Computed values

| Crystal | Space group | System | Theory | Result | experiment |
|---|---|---|---|---|---|
| Sn2Ge2SSe3 | I4/mmm, #139 | at 4 gigapascals | DFT (PBEsol) | reflectance at 589 nm 70.29 %; refractive index at 589 nm 4.422; extinction coefficient at 589 nm 5.490; refractive index at 193 nm 1.143; extinction coefficient at 193 nm 1.748 | - |
| ZrPdNi2Si4 | Pm | - | DFT (PBEsol) | reflectance at 589 nm 54.60 %; refractive index at 589 nm 3.452; extinction coefficient at 589 nm 3.255; refractive index at 193 nm 1.684; extinction coefficient at 193 nm 2.569 | - |
| Hf2MoS6 (hafnium molybdenum sulfide) | R-3, #148 | at 2 gigapascals | rev-vdW-DF2 | reflectance at 589 nm 41.52 %; refractive index at 589 nm 2.666; refractive index at 193 nm 2.350; extinction coefficient at 193 nm 1.787 | - |
| 1T-TiSe2 | - | -0.75% uniaxial strain parallel to [1-100] | rev-vdW-DF2 | reflectance at 589 nm 29.59 %; refractive index at 589 nm 2.350; extinction coefficient at 589 nm 1.458; refractive index at 193 nm 0.996; extinction coefficient at 193 nm 1.518 | unstrained TiSe2 (P-3m1): refractive index = 5.92 |
| TaS2 (tantalum sulfide) | R-3m, #166 | at 2 gigapascals | r2SCAN+D3(BJ) | reflectance at 589 nm 40.23 %; refractive index at 589 nm 1.674; extinction coefficient at 589 nm 2.013; refractive index at 193 nm 2.777; extinction coefficient at 193 nm 2.000 | - |
| NbCo2Ag | P4/mmm | P4/mmm order with 67% unlike pairs | DFT (PBEsol) | reflectance at 589 nm 69.29 %; refractive index at 589 nm 4.554; extinction coefficient at 589 nm 5.336; refractive index at 193 nm 1.372; extinction coefficient at 193 nm 2.021 | - |
| intermetallic Ru2RhNi2Ga5 | R-3m, #166 | +1% [0001] uniaxial strain, lateral dimensions fixed | DFT (PBEsol) | reflectance at 589 nm 47.71 %; refractive index at 589 nm 2.921; extinction coefficient at 589 nm 2.640; refractive index at 193 nm 2.418; extinction coefficient at 193 nm 2.521 | - |
| LiIrF6 (lithium iridium fluoride) | R-3m, #166 | - | DFT (PBEsol) | reflectance at 589 nm 13.21 %; refractive index at 589 nm 2.142; extinction coefficient at 589 nm 0.030; refractive index at 193 nm 2.341; extinction coefficient at 193 nm 0.597 | - |
| Zr2TiPd2Ni2As4 | Pm, #6 | (001)-plane biaxial strain: -1.5% | DFT (r2SCAN) | reflectance at 589 nm 53.12 %; refractive index at 589 nm 3.485; extinction coefficient at 589 nm 3.101; refractive index at 193 nm 1.916; extinction coefficient at 193 nm 2.040 | - |
| Zr2MoSiC4 | P3m1 | - | DFT (PBEsol) | reflectance at 589 nm 41.36 %; refractive index at 589 nm 3.656; extinction coefficient at 589 nm 1.806; refractive index at 193 nm 1.720; extinction coefficient at 193 nm 2.211 | - |
| Ba2MgSeO6 | Fm-3m, #225 | - | DFT (LDA) | reflectance at 589 nm 14.65 %; refractive index at 589 nm 2.215; extinction coefficient at 589 nm 0.211; refractive index at 193 nm 2.461; extinction coefficient at 193 nm 0.433 | - |
| Sr2FeZnO6 (strontium iron zinc oxide) | Fm-3m, #225 | at 6 gigapascals | DFT (r2SCAN) | reflectance at 589 nm 43.19 %; refractive index at 589 nm 3.592; extinction coefficient at 589 nm 2.051; refractive index at 193 nm 1.248; extinction coefficient at 193 nm 0.343 | - |